DFT results

polar o-phase (Pca21) HfO2 (100) film with 6 layers of metal ions and vacuum on both sides, polar axis c, 1×2 cell, bare, doped with 2 Sm for Hf and 1 O vacancy per 51 Å² cell, dopants in the second cation layer by LDA on r2SCAN+rVV10 geometries (remark: not checked against measurements) → solution energy (taking up bixbyite Sm2O3 and giving off monoclinic HfO2) 0.403 eV per Sm, change on doping in the vacuum-level step (face near the dopants minus far face) -0.61 eV